rev-vdW-DF2 predicts that a cluster of 2 Mo atoms on Si(100)-(2×1) whose dimers each bear one NH$_2$ group and one H atom, with the NH$_2$ groups confined to one side of the row (lowest form found, including any reaction with the surface) (remark: the same calculation in r2SCAN+rVV10 missed its lab check; may include a change of the surface itself; an atom lies within the surface; it reacts with the surface, and a lower structure may well be missing) has a ΔE per atom relative to bulk metal of 2.24 eV and a per-atom atomisation energy of the adsorbed cluster into gas-phase atoms, leaving the clean slab of 4.52 eV.

DFT (PBEsol) gives a supported Rh4 cluster on low-cristobalite SiO$_2$(101) covered with OSiMe3 at 2.4 groups/nm² and OH at 2.4 groups/nm² (lowest form found, unreacted with the surface) (remark: the same calculation in r2SCAN+rVV10 missed its lab check; may include a change of the surface itself; an atom lies within the surface; rests on an intact structure that is metastable against reacting with the surface) a ΔE per atom relative to bulk metal of 2.91 eV, a per-atom atomisation energy of the adsorbed cluster into gas-phase atoms, leaving the clean slab of 3.77 eV and a ΔE of fission into supported clusters of size 2 and 2 of 2.30 eV.